When monoclinic Mn<sub>4</sub>PSbAs<sub>2</sub> [Cm] is calculated with DFT-PBEsol, the ΔE<sub>f</sub> is -0.3 eV atom⁻¹. When orthorhombic Y<sub>7</sub>Pd<sub>2</sub>Se<sub>2</sub> (yttrium palladium selenide) [Imm2] is calculated with DFT-PBEsol, the ΔE<sub>f</sub> is -1.0 eV atom⁻¹. We ran DFT (LDA) on double perovskite MgLa<sub>2</sub>HfO<sub>6</sub> (remark: doubtful: it includes the strain energy of another functional's geometry) and found that its ΔE<sub>f</sub> is -3.8 eV atom⁻¹. When monoclinic MnNi<sub>4</sub>Si<sub>4</sub>Ge<sub>2</sub> [C2] is calculated with r²SCAN+rVV10 (remark: doubtful: it includes the strain energy of another functional's geometry), the ΔE<sub>f</sub> is -0.2 eV atom⁻¹. When rhombohedral La-Cu-Al-In compound La<sub>3</sub>Cu<sub>4</sub>Al<sub>3</sub>In [R3m] is calculated with DFT-PBEsol, the ΔE<sub>f</sub> is -0.3 eV atom⁻¹. When orthorhombic BeZnMg<sub>6</sub>S<sub>8</sub> (beryllium zinc magnesium sulfide) [Amm2] is calculated with PET-OMat-S+D3(BJ) (machine-learned potential), the ΔE<sub>f</sub> is -1.4 eV atom⁻¹. When MgZn3SSe3 [P3m1] is calculated with r²SCAN+SOC (remark: doubtful: it includes the strain energy of another functional's geometry), the ΔE<sub>f</sub> is -1.0 eV atom⁻¹. We ran SevenNet-l3i5 (machine-learned potential) on hexagonal Ga<sub>2</sub>S<sub>3</sub> and found that its ΔE<sub>f</sub> is -0.7 eV atom⁻¹. In experiments on Ga2S3 (Cc), the formation enthalpy is -516.3 kJ/mol (298 K). We ran DFT (LDA) on monoclinic Nb<sub>2</sub>TeS<sub>2</sub> [Cm] (remark: doubtful: it includes the strain energy of another functional's geometry) and found that its ΔE<sub>f</sub> is -0.9 eV atom⁻¹. When orthorhombic Hf-Mo-Pd compound Hf<sub>3</sub>Mo<sub>2</sub>Pd [Cmmm] is calculated with DFT-HSE06 (remark: doubtful: it includes the strain energy of another functional's geometry), the ΔE<sub>f</sub> is -0.3 eV atom⁻¹. When Ce2Co3IrB4C2 [C222] is calculated with DFT-r2SCAN, the ΔE<sub>f</sub> is -0.5 eV atom⁻¹. When rhombohedral In<sub>12</sub>Se<sub>3</sub>S [R-3m] is calculated with PET-OMat-S (machine-learned potential), the ΔE<sub>f</sub> is -0.2 eV atom⁻¹. When monoclinic Ba<sub>2</sub>MgAl<sub>2</sub>As<sub>4</sub> (barium magnesium aluminum arsenide) [C2/m] is calculated with DFT-PBEsol, the ΔE<sub>f</sub> is -0.8 eV atom⁻¹. We ran r²SCAN+SOC on tetragonal Rh-Pd compound Rh<sub>3</sub>Pd [P4/mmm] (remark: doubtful: it includes the strain energy of another functional's geometry) and found that its ΔE<sub>f</sub> is 0.0 eV atom⁻¹. We ran BEEF-vdW on orthorhombic Cd<sub>2</sub>OSe [Cmc2<sub>1</sub>] (remark: doubtful: it includes the strain energy of another functional's geometry) and found that its ΔE<sub>f</sub> is -0.7 eV atom⁻¹. When tetragonal Nb<sub>2</sub>Ir<sub>2</sub>GaSb (niobium iridium gallium antimonide) [I-42d] is calculated with MS0 (remark: doubtful: it includes the strain energy of another functional's geometry), the ΔE<sub>f</sub> is -0.7 eV atom⁻¹. When Cs2CaClI3 [Immm] is calculated with r²SCAN+D3(BJ) (remark: doubtful: it includes the strain energy of another functional's geometry), the ΔE<sub>f</sub> is -2.2 eV atom⁻¹. When tetragonal Mg-Nb-Ir compound MgNb<sub>2</sub>Ir<sub>2</sub> [P4/mbm] is calculated with DFT-HSE06 (remark: doubtful: it includes the strain energy of another functional's geometry), the ΔE<sub>f</sub> is -0.5 eV atom⁻¹. When CuIn2Sb2 [P21/c] is calculated with OFR2 (remark: doubtful: it includes the strain energy of another functional's geometry), the ΔE<sub>f</sub> is 0.0 eV atom⁻¹. When orthorhombic Ta-Pt compound Ta<sub>8</sub>Pt [Fmmm] is calculated with r²SCAN+SOC, the ΔE<sub>f</sub> is -0.2 eV atom⁻¹. When tetragonal Hf<sub>4</sub>NiGe (hafnium nickel germanide) [I422] is calculated with PET-OMat-S (machine-learned potential), the ΔE<sub>f</sub> is -0.4 eV atom⁻¹. When a two-dimensional (2D) nanosheet of trigonal Ca<sub>2</sub>CdI<sub>6</sub> (calcium cadmium iodide) [P-31m] (1-layer slab) is calculated with r²SCAN+rVV10, the ΔE<sub>f</sub> is -1.7 eV atom⁻¹. When a two-dimensional (2D) nanosheet of monoclinic PdV<sub>2</sub>S<sub>2</sub>Se<sub>4</sub> [C2/m] (1-layer slab) is calculated with r²SCAN+rVV10, the ΔE<sub>f</sub> is -0.6 eV atom⁻¹. When cubic Zn<sub>3</sub>PbS<sub>4</sub> (zinc lead sulfide) [Pm-3m] is calculated with DFT-r2SCAN, the ΔE<sub>f</sub> is -0.5 eV atom⁻¹.